Calculated properties

We ran DFT-HSE06 on Ca on Al's site next to a vacancy of O in alpha-Al2O3 (R-3c) (charge 0, spin 1/2, about C1 symmetry, nucleus: O with 4 Al at 1.87 to 1.98 Å, 3.28 Å from the atom with the most spin) and found that its isotropic ¹⁷O HFCC is -38.1 MHz, its anisotropic ¹⁷O hyperfine coupling constant b (A∥ = a + 2b) is -6.35 MHz, its oxygen-17 quadrupole coupling constant (QCC) is 2.24 MHz, its quadrupole asymmetry parameter is 0.46, its N↑ − N↓ in the atom's Voronoi cell is 0.055 electrons and its s-projected spin magnetization within the atom's PAW sphere is 0.004 electrons. When magnesium incorporated on the hafnium sublattice paired with tantalum incorporated on the hafnium sublattice in monoclinic hafnia (charge -2, spin 1/2, about C1 symmetry, nucleus: O with 1 Hf at 1.97 Å, 1 Ta at 1.99 Å and 1 Mg at 2.15 Å, 1.99 Å from the atom with the most spin) is calculated with DD-PBE0 on HSE06 geometries, the isotropic ¹⁷O HFCC is 4.99 MHz, the anisotropic ¹⁷O hyperfine coupling constant b (A∥ = a + 2b) is -3.71 MHz, the oxygen-17 quadrupole coupling constant (QCC) is -1.77 MHz and the N↑ − N↓ in the atom's Voronoi cell is 0.040 electrons. We ran DD-PBE0 on HSE06 geometries on fluorine incorporated on the oxygen sublattice paired with gallium incorporated on the zirconium sublattice in m-zirconium dioxide (charge -1, spin 1/2, on the O site with 3 Zr at a mean 2.09 Å, about C1 symmetry, nucleus: O with 3 Zr at 2.08 to 2.18 Å, 2.48 Å from the atom with the most spin) (remark: this charge is never the stable one) and found that its isotropic ¹⁷O HFCC is -37.7 MHz, its anisotropic ¹⁷O hyperfine coupling constant b (A∥ = a + 2b) is -3.12 MHz, its oxygen-17 quadrupole coupling constant (QCC) is 0.24 MHz and its N↑ − N↓ in the atom's Voronoi cell is 0.040 electrons.